Computed values

crystal; symmetry; case; theory; remark; E_surf [J/m^2]; experiment
TiGeSi; F222; (1 1 0)-oriented surface, 8.5 Å film; PBE; -; 1.8; -
wurtzite indium nitride; -; (101̄0)-oriented surface, 6.1 Å film; LDA; doubtful: it includes the strain energy of another functional's geometry; 1.4; -
beta-Ge3N4; P63/m; (0001) surface, 4.6 Å film; TPSS; doubtful: it includes the strain energy of another functional's geometry; 2.0; -
orthorhombic zinc germanium nitride; -; (1 0 0)-oriented surface, 5.4 Å film; PBE; doubtful: it includes the strain energy of another functional's geometry; 1.7; -
CdO; Fm-3m; (001) surface, 14.1 Å film; LDA; -; 1.0; CdO (Fm-3m): mean surface energy = 0.5 J/m² (rough surface enthalpy from heat of dissolution of powder, heat of solution calorimetry)
BaSrCuO₃; Imm2; (0 1 0)-oriented surface, 4.0 Å film; SevenNet-l3i5 (machine-learned potential); -; 0.6; -
SnS2; Fd-3m; (001) surface, 7.8 Å film; PBE; doubtful: it includes the strain energy of another functional's geometry; 0.4; -
ordered Al₀.₇₅Ga₀.₂₅P; Cm; (0 1 0)-oriented surface, 3.9 Å film; PET-MAD-S 1.6 (machine-learned potential); -; 0.7; -